Simulation summary

* fourth transition state in the aqueous oxidation of the Si-Si bond of SiF3-SiF3 (a cluster model of silicon) by H2O2, 3 further explicit waters, etchant at 1 mol/L, multistep oxidation; at this point: Si-O forms and H transfer: ωB97M-V/SMD//B3LYP-D4 Si-Si Wiberg bond order (bond to the leaving group) 0.80, intrinsic atomic orbital charge on the central Si 1.61 e, intrinsic atomic orbital charge on the leaving Si 1.55 e, Si-O Wiberg bond order (forming bond) 0.12
* reaction intermediate of H2O2-driven oxidation of the Si-Si bond of Si(SiH3)(OH)2-SiH3, a molecular cluster model of silicon, in water, 1 further explicit water, etchant at 1 mol/L, multistep oxidation; at this point: adduct: ωB97M-V/SMD//B3LYP-D4 Si-Si Wiberg bond order (bond to the leaving group) 0.81, intrinsic atomic orbital charge on the central Si 1.13 e, intrinsic atomic orbital charge on the leaving Si 0.26 e